{"compound": "CHNC(CH3)NC(ads) → CNC(CH3)NC(ads) + H(ads) on the Ni(111) surface", "method": "rev-vdW-DF2", "remark": "this method missed its lab check", "activation energy (E_a) relative to the adsorbed reactant state [eV]": 0.18}
{"compound": "SiI3N(C(CH3)(NCH3))(CH3)* → SiI2N(C(CH3)(NCH3))(CH3)* + I* on the Si-terminated NiSi2(111) surface", "method": "optB88-vdW//rev-vdW-DF2", "remark": "the same calculation in rev-vdW-DF2 missed its lab check; a lower, chelated state may have been missed; the top lies below the separated reactants or products", "activation energy (E_a) relative to the adsorbed reactant state [eV]": -0.01}
{"compound": "*AlH(CH3)2 → *Al(CH3)2 + *H on the Al/Sc-terminated Al3Sc(111) facet", "method": "rev-vdW-DF2", "remark": "this method missed its lab check", "activation energy (E_a) relative to the adsorbed reactant state [eV]": 0.00, "E_TS − E(gas-phase reactant) [eV]": -1.62}
{"compound": "*CH2CCHC → *CHCCHC + *H on the Al/Ir-terminated IrAl(110) facet", "method": "RPBE//rev-vdW-DF2", "activation energy (E_a) relative to the adsorbed reactant state [eV]": 0.68}
{"compound": "NHN(ads) → NH(ads) + N(ads) on the Ir(111) surface", "method": "rev-vdW-DF2", "remark": "this method missed its lab check", "activation energy (E_a) relative to the adsorbed reactant state [eV]": 1.20}
{"compound": "dissociation step *CCHCO → *CHC + *CO on the (0001) facet of Ru", "method": "rev-vdW-DF2", "remark": "this method missed its lab check", "activation energy (E_a) relative to the adsorbed reactant state [eV]": 0.91}
{"compound": "BOH(ads) → OH(ads) + B(ads) on the W(110) surface", "method": "RPBE//rev-vdW-DF2", "activation energy (E_a) relative to the adsorbed reactant state [eV]": 1.34}
{"compound": "the reaction Cu(hfac)2* → Cu(CF3C(O)CC(CF3)O)(hfac)* + H* on Al-terminated θ-CuAl2(001) precovered with 3.8 CH3 per nm²", "system": "1.83 nm² cell, hfac: hexafluoroacetylacetonate", "method": "rev-vdW-DF2", "remark": "this method missed its lab check on clean surfaces' barriers; the surface itself rearranges; it may split as it lands; the search may have missed a lower arrangement of the layer", "activation energy (E_a) relative to the adsorbed reactant state [eV]": 2.49}